Computed values

When a 2D slab of Mo1 Se2 (180°-twisted bilayer with Se in the hollow position) is calculated with GGA-PBE, the calculated smallest direct gap is 1.495 eV.

We ran PBE+D3(BJ) on a 2D slab of Mo1 Se1 Te1 (double layer, interlayer rotation 180°, Se at the Mo top site) and found that its lattice constant a is 3.389 Å, its mean distance to the nearest neighbour is 2.599 Å, its height between the outermost atoms is 10.11 Å and its spacing of the two layers' centres is 6.613 Å.

When ordered Sn0.25Ge0.75 (Pmn21) is calculated with GGA-PBEsol, the volume is 26.2 Å³ per atom.

We ran PET-OMAD-S (machine-learned potential) on Pt1 Si2 Ti1 (Pmn21) and found that its bulk modulus is 154 GPa.

We ran r²SCAN on MgAu3 (P63/mmc) and found that its formation energy is -0.41 eV per atom.

We ran LDA on Al2 C1 N1 Ti4 (P-6m2) ((2,2) superlattice) and found that its calculated band gap is 0.00 eV.

When Pb1 Pt3 S1 Sn1 Te1 (R3m) ((2,2) superlattice) is calculated with MACE-MPA-0 (machine-learned potential) (remark: doubtful: it relaxed to a cell whose proportions differ from the given one's by over 8%), the formation energy is -0.28 eV per atom.

We ran r²SCAN on Nb2 Re4 Ta1 Ti1 (P2/m) ((1,1) superlattice) and found that its volume is 15.9 Å³ per atom.

We ran GGA-PBEsol on Al2 Mn1 Ni3 Zn2 (P4mm) ((2,2) superlattice) and found that its density is 7.254 g/cm³, its mean distance to the nearest neighbour is 2.476 Å, its lattice constant a is 2.795 Å, its lattice constant c is 12.18 Å, its mean distance from Al to its 8 nearest neighbours is 2.492 Å and its mean distance from Zn to its 8 nearest neighbours is 2.499 Å.

When Mg3As2 (Pn-3m) is calculated with GGA-PBEsol, the formation energy is -0.44 eV per atom. In experiments on Mg3As2 (phase not stated), the formation enthalpy is -88.8 kcal/mol (298 K).

When a 2D slab of Mo1 S1 Te1 (bilayer, 0° twist, Te at the hollow site) is calculated with r²SCAN+rVV10 (remark: doubtful), the work function is 6.02 eV.

When Nb2 S2 Se1 Te1 (R3m) ((2,2) superlattice) is calculated with rev-vdW-DF2, the volume is 22.0 Å³ per atom.

We ran PET-OMat-S (machine-learned potential) on C2 Si1 W1 (P63mc) and found that its bulk modulus is 216 GPa.

We ran EAM (force field) on Co2 Ni2 Pd1 Pt1 (P3m1) ((1,1) superlattice) and found that its bulk modulus is 174 GPa.

We ran PET-OMat-S (machine-learned potential) on a 2D slab of ordered GaTe0.5Se0.5 (remark: doubtful: it includes the strain energy of another functional's geometry) and found that its formation energy is -0.44 eV per atom.

When ZB GaAs is calculated with GGA-PBEsol, the calculated band gap is 0.42 eV. When it is measured, the band gap is 1.42 eV (zincblende, 298 K).